[r²SCAN+rVV10] Sc2Ge3Te6 in Cm: density of states within about 0.4 eV of the Fermi energy = 0.199 states/eV per atom
[HSE06 hybrid DFT] RhSn2 in I4/mcm, Pd atom occupying a Rh lattice site, 1-in-8 replacement: density of states within about 0.4 eV of the Fermi energy = 0.294 states/eV per atom
[GGA-PBEsol] PuSb in Fm-3m: density of states within about 0.4 eV of the Fermi energy = 3.581 states/eV per atom, electron spin polarization in an energy window around E_F = 94.39 %, largest local magnetic moment (spin contribution) = 4.844 μB [lab value: ordered moment = 0.75 μB (NaCl type, for Pu, ferromagnetic phase)]
[r2SCAN meta-GGA] SrIrCuO5 in C2/c, neutral Ir vacancy, 32-atom cell (remark: doubtful: the cell, or its vacuum, may be too small for this result): density of states within about 0.4 eV of the Fermi energy = 0.393 states/eV per atom, electron spin polarization in an energy window around E_F = -29.23 %, net spin magnetization integrated over the cell = 1.058 μB, largest local magnetic moment (spin contribution) = 0.916 μB
[GGA-PBEsol] CaAu5Al in I-4m2: density of states within about 0.4 eV of the Fermi energy = 0.352 states/eV per atom
[r²SCAN+rVV10] D022 TaPd3, Ti atom occupying a Ta lattice site, 1-in-9 replacement: density of states within about 0.4 eV of the Fermi energy = 0.368 states/eV per atom
[DFT-LDA] La6Bi3SbTe2 in C2/m, neutral La vacancy (next to 3 Bi and 3 Te), cell size N_atoms = 36: density of states within about 0.4 eV of the Fermi energy = 0.261 states/eV per atom
[HISS] Sr2Pd3ZnSi4 in C222, Ni substituting for Pd (4-fold site), 1 in 9: density of states within about 0.4 eV of the Fermi energy = 0.305 states/eV per atom
[r2SCAN meta-GGA] Y2PdIn8 in P4/mmm, Ag atom occupying an In lattice site (site 1 of 3), 1-in-24 replacement: density of states within about 0.4 eV of the Fermi energy = 0.343 states/eV per atom
[GGA-PBEsol] TaSn2 in I4/mcm, neutral Sn-on-Ta antisite, 24-atom cell: density of states within about 0.4 eV of the Fermi energy = 0.565 states/eV per atom
[r2SCAN meta-GGA] YNi2Al2 in I4/mmm, neutral Al antisite on the Ni site (4-fold site), cell size N_atoms = 30: density of states within about 0.4 eV of the Fermi energy = 0.647 states/eV per atom
[GGA-PBEsol] Co3Si in P63/mmc, Mo substituting for Co, 1 in 18: density of states within about 0.4 eV of the Fermi energy = 1.238 states/eV per atom
[GGA-PBEsol] Hf6MnAs2 in P31m: density of states within about 0.4 eV of the Fermi energy = 0.807 states/eV per atom, electron spin polarization in an energy window around E_F = -0.57 %, largest local magnetic moment (spin contribution) = 0.718 μB
[r²SCAN+SOC] Ni3Sn4 in R-3m, neutral Ni vacancy (next to 2 Ni and 6 Sn), cell size N_atoms = 28: density of states within about 0.4 eV of the Fermi energy = 0.391 states/eV per atom
[mBEEF] Ba3TaSn2O9 in P4/mmm: density of states within about 0.4 eV of the Fermi energy = 0.106 states/eV per atom
[HSE06 hybrid DFT] VW7 in P4/mmm, neutral H interstitial, cell size N_atoms = 32: density of states within about 0.4 eV of the Fermi energy = 0.289 states/eV per atom
[GGA-PBEsol] NaLi2CrO4 in I-42m, Sr atom occupying a Na lattice site, 1-in-4 replacement: density of states within about 0.4 eV of the Fermi energy = 0.321 states/eV per atom, electron spin polarization in an energy window around E_F = 99.84 %, net spin magnetization integrated over the cell = 5 μB, largest local magnetic moment (spin contribution) = 0.995 μB
[SOGGA] Ba2Pd6GaAs in R-3m, neutral Pd vacancy, 30-atom cell: density of states within about 0.4 eV of the Fermi energy = 0.358 states/eV per atom
[HSE06 hybrid DFT] NbIrCo4 in F-43m, neutral C interstitial, cell size N_atoms = 24 (remark: doubtful: the run may have ended in a false, metastable or unconverged electronic or spin state): density of states within about 0.4 eV of the Fermi energy = 0.355 states/eV per atom, electron spin polarization in an energy window around E_F = -36.74 %, net spin magnetization integrated over the cell = 31.28 μB, largest local magnetic moment (spin contribution) = 2.210 μB
[DFT-LDA] Ti8Al2C3N3 in P3m1: density of states within about 0.4 eV of the Fermi energy = 0.416 states/eV per atom
[GGA-PBEsol] Ni2CuAl in R-3m, Ag atom occupying a Ni lattice site (next to 3 Al and 9 Ni), 6.25% Ag doping: density of states within about 0.4 eV of the Fermi energy = 1.022 states/eV per atom, net spin magnetization integrated over the cell = 0.000 μB, largest local magnetic moment (spin contribution) = 0.000 μB
[HSE06+D3(BJ)] TiSnSe2Te2 in P2/m: density of states within about 0.4 eV of the Fermi energy = 0.267 states/eV per atom
[TM] HfZr3Sb2P2 in P3m1, S atom occupying a P lattice site (next to 3 Hf and 3 Zr), 1-in-8 replacement: density of states within about 0.4 eV of the Fermi energy = 0.269 states/eV per atom
[OFR2] TaPt2Pd in Pmmn: density of states within about 0.4 eV of the Fermi energy = 0.468 states/eV per atom
[r²SCAN+rVV10+SOC] TiRu2Ni2Al3 in Cm, Sc atom occupying a Ti lattice site, 1-in-4 replacement: density of states within about 0.4 eV of the Fermi energy = 0.408 states/eV per atom
[r²SCAN+D3(BJ)-ATM] Sr7Pd2Ag2 in Imm2, neutral Sr vacancy (next to 3 Ag and 2 Pd), cell size N_atoms = 33 (remark: doubtful: a label or description may not fit the structure that was computed): density of states within about 0.4 eV of the Fermi energy = 0.544 states/eV per atom
[r2SCAN meta-GGA] ScHfPt6 in P4/mmm: density of states within about 0.4 eV of the Fermi energy = 0.423 states/eV per atom
[HISS] YB4 in P4/mbm, S atom occupying a B lattice site (site 2 of 3), 3.12% S doping: density of states within about 0.4 eV of the Fermi energy = 0.110 states/eV per atom
[r2SCAN meta-GGA] Fe2PdNi in I4/mmm, Mn atom occupying a Fe lattice site, 1-in-16 replacement: density of states within about 0.4 eV of the Fermi energy = 0.578 states/eV per atom, electron spin polarization in an energy window around E_F = -55.42 %, net spin magnetization integrated over the cell = 56.42 μB, largest local magnetic moment (spin contribution) = 3.719 μB
[r2SCAN meta-GGA] Ti4VO8 in C2/m, neutral Ti vacancy (site 1 of 3), 26-atom cell: density of states within about 0.4 eV of the Fermi energy = 0.226 states/eV per atom, electron spin polarization in an energy window around E_F = 25.74 %, largest local magnetic moment (spin contribution) = 1.435 μB
[r²SCAN-L] VWSi4 in P4/mmm, Ge atom occupying a Si lattice site (next to 5 Si, 1 V and 4 W), 1-in-16 replacement: density of states within about 0.4 eV of the Fermi energy = 0.306 states/eV per atom
[GGA-PBEsol] FeAg3C6N6 in P-31m, P atom occupying a C lattice site, 1-in-12 replacement: density of states within about 0.4 eV of the Fermi energy = 0.307 states/eV per atom, electron spin polarization in an energy window around E_F = -32.83 %, net spin magnetization integrated over the cell = 0.995 μB, largest local magnetic moment (spin contribution) = 0.641 μB